Calculated properties

Q: What does r2SCAN meta-GGA give for GaAlSeS₂ in #9?
A: The formation energy is -0.94 eV per atom.

Task: estimate the r2SCANh result for BaCaTi₂O₆ in #123 (remark: without LO-TO splitting).
Answer: highest zone-center phonon frequency 793 cm⁻¹

Task: estimate the r2SCAN, with a whole hole result for Sr₃AlO₄F in #140 (element: F, hole: whole).
Answer: first inflection of the F K edge with a whole hole 689.2 eV, first peak of the F K edge with a whole hole 689.8 eV, cross-section at the first peak of the F K edge with a whole hole 1.011 Mb and tallest peak of the F K edge with a whole hole 689.8 eV

Q: What does HSE06 hybrid DFT give for Zn₂SiO₄-III in #62?
A: The calculated least direct gap is 4.66 eV, the density is 4.20 g/cm³ and the energy above competing phases is 13 meV/atom.
Experimentally, Zn2SiO4 (willemite, R-3) has a band gap of 5.4 eV and a density of 4 g/cm³.

Task: estimate the r2SCAN meta-GGA result for the Cu₂ZnSiTe₂S₂ (110) surface in #5.
Answer: surface energy 0.32 J/m²

Task: estimate the r2SCAN meta-GGA result for Hf₃PtC in #63.
Answer: net magnetic moment 0.00 μB per atom

Q: What does r2SCAN meta-GGA give for Sc3Se2S2 in C2/m?
A: The resistivity at 300 K is 32.8 μΩ cm.

Q: What does r2SCAN+rVV10 give for the YAs₃S₆ (31̄2̄1) surface in #148 (remark: perhaps lowered by a distortion)?
A: The surface energy is 0.27 J/m².

Task: estimate the r2SCAN meta-GGA result for Zr₃In in #194.
Answer: density 7.18 g/cm³, energy above competing phases 24 meV/atom, cohesive energy 5.13 eV/atom and states at Fermi level 0.66 per eV per atom

Task: estimate the r2SCAN+rVV10 result for the (010) surface of Ba8CuIn2 in C2/m.
Answer: surface energy 0.50 J/m²

Q: What does r2SCAN+rVV10 give for BaSrMgAs₂ in #36?
A: The formation energy is -1.30 eV per atom.

Task: estimate the r2SCAN+D4 result for TiS₅ in #63.
Answer: density 2.82 g/cm³, energy above competing phases 105 meV/atom and states at Fermi level 0.00 per eV per atom

Task: estimate the r2SCAN meta-GGA result for the Fe₅C₂ (111̄) surface in #15.
Answer: work function 4.32 eV

Q: What does Boltzmann equation in r2SCAN, with Al's mass set to 69.7 give for Al₂GeTe in #122 (temperature: 300, mass of: Al, mass: 69.7)?
A: The share of the lattice thermal conductivity that is tunnelling between modes at 300 K by the Boltzmann equation in r2SCAN, with one element's mass changed is 1.06 %, the share of the heat-carrying phonons' scattering that is by four-phonon collisions at 300 K by the Boltzmann equation in r2SCAN, with one element's mass changed is 9.6 %, the free path beyond which half of the heat is carried at 300 K by the Boltzmann equation in r2SCAN, with one element's mass changed is 118.5 nm, the lattice thermal conductivity along a at 300 K by the Boltzmann equation in r2SCAN, with one element's mass changed is 13.67 W/(m K), the lattice thermal conductivity along b at 300 K by the Boltzmann equation in r2SCAN, with one element's mass changed is 13.67 W/(m K) and the lattice thermal conductivity along c at 300 K by the Boltzmann equation in r2SCAN, with one element's mass changed is 13.21 W/(m K).

Task: estimate the r2SCAN meta-GGA result for Co₂TiGe in #216.
Answer: density 7.64 g/cm³, energy above competing phases 321 meV/atom, cohesive energy 4.67 eV/atom and states at Fermi level 0.40 per eV per atom

Task: estimate the r2SCAN+rVV10 result for Be₂Si₂As₃P in #5.
Answer: density 3.76 g/cm³, energy above competing phases 3 meV/atom and cohesive energy 4.10 eV/atom

Task: estimate the Boltzmann equation in r2SCAN result for CaTa₄O₁₀ in #1.
Answer: share of the lattice thermal conductivity that is tunnelling between modes in r2SCAN at 300 K 8.73 %, ratio of the best direction's lattice thermal conductivity to the worst's at 300 K by the Boltzmann equation in r2SCAN 1.26, lattice thermal conductivity in its worst direction at 300 K by the Boltzmann equation in r2SCAN 3.92 W/(m K), mean width of the phonons, as a share of their frequency, in r2SCAN at 300 K 2.0 % and mean lattice thermal conductivity at 300 K by the Boltzmann equation in r2SCAN 4.48 W/(m K)

Q: What does r2SCAN meta-GGA give for TlHoTe₄ in #125?
A: The shear modulus is 19 GPa and the Young's modulus is 47 GPa.

Q: What does r2SCAN meta-GGA give for the TlBa₅I₄ (110) surface in #87?
A: The work function is 1.82 eV.

Task: estimate the derived from AMSET without the carriers' screening of phonons (r2SCAN's bands fitted to HSE06's, with spin-orbit coupling), and from the phonons' Boltzmann equation (r2SCAN+rVV10) result for AgCuZnSiTe4 in I-4 (temperature: 300).
Answer: peak figure of merit with holes at 600 K for the lattice scaled from 300 K 0.59

Task: estimate the HSE06 with independent particles, at long wavelengths result for Cu₂CdSnSeS₃ in #8.
Answer: long-wave birefringence by independent particles on HSE06's bands 0.136 and long-wave refractive index by independent particles on HSE06's bands 2.63

Q: What does r2SCANh give for Tb₃GaO₆ in #36 (remark: 4f moments left out)?
A: The net magnetic moment is 0.00 μB per atom.

Q: What does HSE06 hybrid DFT give for SmAlO₃ in #62 (remark: 4f levels left out)?
A: The calculated band gap is 6.19 eV.

Q: What does r2SCAN meta-GGA give for CrB-type YGe?
A: The product of λ and the phonons' mean square energy in r2SCAN, with any correction for spin-orbit coupling is 102 meV² and the logarithmic mean energy of the phonons that couple is 16.2 meV.